DFT results

Formula  Space group  Case  Method  Remark  Result  observed
4H-tin disulfide  -  at p = 1.5 GPa  r2SCAN+D3(BJ)  -  lattice constant a 3.639 Å; lattice constant c 11.50 Å; density 4.605 g/cm³; mean distance to the nearest neighbour 2.559 Å; shortest distance from Sn to its first shell of neighbours 2.558 Å; longest distance from Sn to its first shell of neighbours 2.560 Å  SnS2 (4H, P63mc) at ambient pressure: a = 3.645 Å; SnS2 (hexagonal, P-3m1) at ambient pressure: density = 4.5 g/cm³
ordered AgBSe<sub>0.5</sub>Te<sub>1.5</sub>  C2  -1.5% (001) biaxial strain  r2SCAN meta-GGA  -  longest distance from B to its first shell of neighbours 2.321 Å; strain normal to the (001) plane 1.292 %  -
La-Ni-Zn compound La<sub>2</sub>NiZn  R3m  -  DFT-LDA  -  density of states within about 0.2 eV of the Fermi level 1.075 states/eV per atom; mean Fermi velocity 2.860 10⁵ m/s  -
cadmium indium tin arsenide (CdIn<sub>2</sub>SnAs<sub>4</sub>)  I-42m  -  HISS  -  hole mass (harmonic mean over directions) 0.105 m_e  -
BaSr3Cd2Sb4  Cm  -  DFT (PBEsol)  doubtful  static dielectric constant 18  -
Al<sub>3</sub>As<sub>2</sub>Sb  I-4m2  -3% (001) biaxial strain  r2SCAN meta-GGA  -  energy relative to the unstrained cell 16.06 meV/atom; mean in-plane stress, positive in tension -3.555 GPa  -
Ba-La-Ga compound BaLa<sub>2</sub>Ga<sub>3</sub>  P4/mmm  -  DFT (PBEsol)  -  volume 27 Å³/atom  -
rocksalt aluminum phosphide  Fm-3m  -  GFN1-xTB (tight binding)  -  volume 17 Å³/atom  -
Ca2PtAu  P4/mmm  -  SCAN  -  formation energy -1.0 eV/atom  -
Ag-Ga compound AgGa<sub>3</sub>  P4/mmm  -  PET-OMAD-S (machine-learned potential)  -  lowest optical phonon at the zone centre (negative if imaginary) 34.93 cm⁻¹  -
ordered InP<sub>0.5</sub>As<sub>0.5</sub>  P3m1  -  r2SCAN meta-GGA  -  computed smallest direct gap 0.504 eV  -
CaF2  P42/mnm  -  r2SCAN meta-GGA  -  energy relative to the fluorite structure 87.42 meV/atom  -
SrCa<sub>2</sub>PbTeSe<sub>3</sub>  Pm  -  AM05  -  energy of mixing from SrCa2PbTe4 and SrCa2PbSe4 in the P2/m structure 22.09 meV/atom  -
GaAl<sub>3</sub>PN<sub>3</sub>  Pm  -  DFT (PBEsol)  -  formation energy -0.9 eV/atom  -
Ba2AlNbO6  Fm-3m  -  DFT (PBEsol)  -  static dielectric constant 26  -
Ta-W-Ni compound Ta<sub>3</sub>WNi<sub>2</sub>  Fmm2  -  DFT (PBEsol)  -  bulk modulus 252 GPa  -